Computed values

We ran r2SCAN+rVV10 on a t-ZrO2 (112) slab in vacuum (P42/nmc, 8 cation layers) (top and bottom surfaces each with 1 additional O bonded as peroxide per 37 Å² in-plane cell, indices in the 3.6 × 3.6 × 5.2 Å basis) (remark: not checked against measurements) and found that its magnitude of the in-plane relative cation–anion displacement in the middle of the slab is 0.048 Å and its magnitude of the out-of-plane cation–anion polar displacement at the film center is 0.000 Å.
When a free-standing (201) film of 5 cation layers cut from antipolar orthorhombic (Pbca) HfO2 (indexed on a 10.0 × 5.2 × 5.0 Å cell, bare) is calculated with r2SCAN+rVV10 (remark: not checked against measurements; it may have no barrier to the lower form; only metastable), the magnitude of the in-plane relative cation–anion displacement in the middle of the slab is 0.064 Å and the magnitude of the out-of-plane cation–anion polar displacement at the film center is 0.013 Å.